First-principles data

In the lab, Dy2O3 (Ia-3) shows a formation enthalpy of -1860 kJ/mol. MS2 predicts that Dy2O3 (Ia-3) has a formation energy from the elements of -3.7 eV atom⁻¹.